1. MoO6Te [P21/m], in the unit cell of WMoO6: PBE (remark: doubtful) average DOS within approximately ±0.4 eV of the Fermi level 0.177 states/eV per atom
2. CN3Ti4 [Pmmm], 12 GPa: PBE average DOS within approximately ±0.4 eV of the Fermi level 0.345 states/eV per atom
3. Ta3V8W [R3m], -2.4% biaxial strain in the (0001) plane: LAK average DOS within approximately ±0.4 eV of the Fermi level 0.689 states/eV per atom
4. Ag4In6K [P-6m2]: LDA average DOS within approximately ±0.4 eV of the Fermi level 0.330 states/eV per atom, shear modulus (VRH average) 19.60 GPa, Hill Young's modulus EH 53.32 GPa, stiffness matrix element C11 85.78 GPa, stiffness matrix element C12 59.12 GPa, stiffness matrix element C13 46.11 GPa
5. MoNbSi8W2 [P2/m]: r2SCAN average DOS within approximately ±0.4 eV of the Fermi level 0.222 states/eV per atom
6. CGe7 [C2/m]: LDA average DOS within approximately ±0.4 eV of the Fermi level 0.094 states/eV per atom
7. ordered Si0.5Ge0.25Sn0.25 [Cm], -1% (001) biaxial strain: PBE average DOS within approximately ±0.4 eV of the Fermi level 0.092 states/eV per atom, energy relative to the unstrained structure 2.368 meV per atom, average in-plane stress (tensile positive) -1.544 GPa
8. Al6Co2RhRu3 [Cm], -3.6% (001) biaxial strain: PBE (remark: doubtful) average DOS within approximately ±0.4 eV of the Fermi level 0.432 states/eV per atom
9. Hf2TaNbN4 [P-6m2], P-6m2 order with 40% unlike pairs: TPSS average DOS within approximately ±0.4 eV of the Fermi level 0.345 states/eV per atom
10. CuFe2O6Sr3 [P4/mmm]: PBEsol average DOS within approximately ±0.4 eV of the Fermi level 0.427 states/eV per atom, spin polarization near EF -65.95 %, maximum atom-resolved spin moment 3.046 μB
11. inverse spinel Fe3O4, -0.8% (001) biaxial strain: PBEsol (remark: doubtful) average DOS within approximately ±0.4 eV of the Fermi level 0.450 states/eV per atom
12. W3MoSe2Te6 [Pm]: PBE+D3(BJ) average DOS within approximately ±0.4 eV of the Fermi level 0.291 states/eV per atom
13. ordered Ta0.5Nb0.5C [C2/m], C2/m-ordered: PBE average DOS within approximately ±0.4 eV of the Fermi level 0.342 states/eV per atom, total-energy difference E − E(ordered Cm) 0.600 meV per atom
14. Al6Cu3IrRu4 [Amm2]: LDA average DOS within approximately ±0.4 eV of the Fermi level 0.498 states/eV per atom
15. MoO4Sn [Cmmm]: LDA average DOS within approximately ±0.4 eV of the Fermi level 0.538 states/eV per atom, maximum atom-resolved spin moment 0.945 μB
16. Ir11Ni [P-6m2], +2.4% [1-100] uniaxial strain, lateral dimensions fixed: r2SCAN+SOC average DOS within approximately ±0.4 eV of the Fermi level 1.298 states/eV per atom